compound, space group, case, functional, result
TiV2CrN4, R3m, -, PBEsol+DMFT, max. long-lived d moment (PM state) 2.165 μ_B; instantaneous d-shell moment (maximum over sites) 2.601 μ_B
Cr3Sn, Pm-3n, -, hybrid DFT (HSE06), lowest zone-center optical phonon frequency (negative if imaginary) 89.55 cm-1
In2AlSbAs2, P-3m1, -, DFT-PBEsol, density of states within about 0.2 eV of the Fermi energy 0.452 states/eV per atom
TaAlRu, Pmma, -, DFT (r2SCAN), θD from elastic constants 360.0 K
In4AlP3Bi2, I-4m2, -, MACE-MPA-0 (machine-learned potential), volume per atom 30.0 Å³ per atom
KBaAs, P-62m, constrained to the KBaSb lattice, DFT (r2SCAN), calculated energy gap 0.74 eV
Ti3Ga4, Immm, uniaxial [100] strain of -1%, DFT (r2SCAN), a-axis lattice constant 3.040 angstrom; b-axis length 4.090 angstrom; lattice parameter c 17.64 angstrom; crystallographic density Dx 6.399 g/cm3; average distance from each atom to its closest neighbor 2.560 angstrom; minimum distance from Ga to its nearest neighbors 2.410 angstrom
SrHOBr, C2/m, -, DFT-PBEsol, volume per atom 20.2 Å³ per atom